NiPtV(0 0 1) slab (#15), 10.7 Å film | AM05 | work function 5.01 eV
HfSeTe (#156), 2D sheet, 2 layers | r2SCAN | work function 4.79 eV
HfTiN2 (P4/mmm), (110) surface, 8.8 Å film | PBE | work function 2.29 eV
GaPd2Sb(1 0 0) slab (#31), 3.7 Å film | revPBE | work function 4.17 eV
W2MoSi6 (Immm), (001) surface, 4.8 Å film | LDA | work function 5.21 eV
nickel monosilicide (NiSi), (010) thin film, about 10 Å thick | AM05 | work function 4.69 eV
molybdenum disulfide (MoS2), Fe replacing Mo in a sheet, 1 in 12 | PBE | work function 4.99 eV
CoFe2Ni(1 1 0) slab (#47), 6.2 Å film | PBE | work function 4.82 eV
NbS2Te6W3, 2D sheet | r2SCAN | work function 5.04 eV
α-nickel(II) sulfide(10-10) slab, 14.9 Å film | r2SCAN | work function 5.51 eV
gray antimony (Sb), (0001) face, 11.0 Å film | PBEsol+SOC (remark: doubtful: the k-mesh, or the interpolation on it, may be too coarse) | work function 4.41 eV [experimental value: Sb (R-3m): work function 4.56 eV (approximate, photoelectric threshold)]
TaMn2Al (Fm-3m), (110) surface, 8.4 Å film | LDA | work function 4.90 eV
ordered Zr0.5Ti0.5Si(1 0 0) slab (#31), 5.6 Å film | PBEsol | work function 3.71 eV
NbS3SeW (#8), 2D sheet, 2 layers | LDA (remark: doubtful) | work function 5.88 eV
NbTe4W, 2D sheet | r2SCAN | work function 5.08 eV
RuSeTe(1 0 0) slab (#31), 3.9 Å film | optB86b-vdW | work function 4.92 eV
IrAl3 (R-3m), (11-20) surface, 8.6 Å film | r2SCAN+rVV10 | work function 4.37 eV
ordered NiGe0.5Si0.5(0 1 0) slab (#26), 11.3 Å film | LDA | work function 4.45 eV
CNbV(11-20) slab (#156), 6.0 Å film | PBEsol | work function 3.48 eV
COV2(11-20) slab (#166), 8.8 Å film | PBEsol | work function 4.01 eV
Ge2Si2TiW(1 0 0) slab (#5), 6.2 Å film | PBEsol | work function 4.44 eV
FeSi-type AlPt(0 0 1) slab, 7.4 Å film | r2SCAN+rVV10 | work function 4.65 eV
Cr2Te3 (R-3), (11-20) surface, 13.5 Å film | PBEsol | work function 4.96 eV
calcium digermanide (CaGe2) (#164), (11-20) face, 14.2 Å film | rev-vdW-DF2 (remark: doubtful: the k-mesh, or the interpolation on it, may be too coarse) | work function 4.30 eV